Calculated properties

## Cd2SeTe (P3m1), -1.5% biaxial strain in the (11-20) plane
PET-MAD-S 1.6 (machine-learned potential) results
volume: 31.6 Å³/atom

## Zr₅SiN₈ (I4̄, #82)
DFT-PBE results
hole mass (harmonic mean over directions): 1.130 m_e